[harmonic transition-state theory on RPBE//rev-vdW-DF2] breakdown of CCHCCHCO already adsorbed on iridium (111) into CHCCHC* and CO*: log10 of the forward rate constant in s⁻¹ at 200 °C = 6.2, log10 of the forward rate constant in s⁻¹ at 300 °C = 7.5, log10 of the forward rate constant in s⁻¹ at 400 °C = 8.4, log10 k_b (s⁻¹ per site, unit coverages) at 300 °C = -0.1
[harmonic transition-state theory on rev-vdW-DF2] C2H6* dissociation to C2H5* + H* at the (0001) surface of ruthenium (remark: this method missed its lab check on barriers): log10 of the forward rate constant in s⁻¹ at 200 °C = 7.2, log10 of the forward rate constant in s⁻¹ at 300 °C = 8.1, log10 of the forward rate constant in s⁻¹ at 400 °C = 8.7, log10 k_b (s⁻¹ per site, unit coverages) at 300 °C = 5.8, log10 of the reactive sticking probability at 300 °C = -3.9
[harmonic transition-state theory on optB88-vdW//rev-vdW-DF2] the reaction CHNH* → CH* + NH* on W(110) (remark: the same calculation in rev-vdW-DF2 missed its lab check on barriers): log10 of the forward rate constant in s⁻¹ at 200 °C = 8.5, log10 of the forward rate constant in s⁻¹ at 300 °C = 9.3, log10 of the forward rate constant in s⁻¹ at 400 °C = 9.8, log10 k_b (s⁻¹ per site, unit coverages) at 300 °C = -3.6
[harmonic transition-state theory on optB88-vdW//rev-vdW-DF2] CH3NC* dissociation to CH2NC* + H* at the (110) surface of molybdenum (remark: the same calculation in rev-vdW-DF2 missed its lab check on barriers): log10 of the forward rate constant in s⁻¹ at 200 °C = 3.2, log10 of the forward rate constant in s⁻¹ at 300 °C = 4.8, log10 of the forward rate constant in s⁻¹ at 400 °C = 6.0, log10 k_b (s⁻¹ per site, unit coverages) at 300 °C = 4.9
[harmonic transition-state theory on optB88-vdW//rev-vdW-DF2] SiClN(CH3)2(ads) → SiN(CH3)2(ads) + Cl(ads) on Si-terminated NiSi2(111) (remark: the same calculation in rev-vdW-DF2 missed its lab check on barriers): log10 of the forward rate constant in s⁻¹ at 200 °C = 9.0, log10 of the forward rate constant in s⁻¹ at 300 °C = 9.9, log10 of the forward rate constant in s⁻¹ at 400 °C = 10.6, log10 k_b (s⁻¹ per site, unit coverages) at 300 °C = 7.7
[harmonic transition-state theory on r²SCAN+rVV10//rev-vdW-DF2] RhF4* dissociation to RhF3* + F* at the (111) surface of rhodium (remark: the same calculation in rev-vdW-DF2 missed its lab check on barriers; the slab's lower magnetic state isn't used): log10 of the forward rate constant in s⁻¹ at 200 °C = 4.5, log10 of the forward rate constant in s⁻¹ at 300 °C = 6.0, log10 of the forward rate constant in s⁻¹ at 400 °C = 7.1, log10 k_b (s⁻¹ per site, unit coverages) at 300 °C = 8.2
[harmonic transition-state theory on optB88-vdW//rev-vdW-DF2] surface step CH3NCH2* + O* → CH3NCH* + OH* on the (111) face of copper (remark: the same calculation in rev-vdW-DF2 missed its lab check on barriers; a lower minimum lies just before the saddle): log10 k_fwd (s⁻¹ per site, unit coverages) at 200 °C = 5.2, log10 k_fwd (s⁻¹ per site, unit coverages) at 300 °C = 6.4, log10 k_fwd (s⁻¹ per site, unit coverages) at 400 °C = 7.3
[harmonic transition-state theory on rev-vdW-DF2] CH2* + NH* formation from CH2NH* on the (210) plane of TiSi with a terminating Si layer (unit cell edges b < c < a) (remark: this method missed its lab check on barriers): log10 of the forward rate constant in s⁻¹ at 200 °C = 3.3, log10 of the forward rate constant in s⁻¹ at 300 °C = 5.1, log10 of the forward rate constant in s⁻¹ at 400 °C = 6.4, log10 k_b (s⁻¹ per site, unit coverages) at 300 °C = -5.1, log10 of the reactive sticking probability at 300 °C = 0.0